Computed values

trigonal CaS2Tl2 in P-3m1, No. 164 by r2SCAN+rVV10 -> volume 27.4 Å³/atom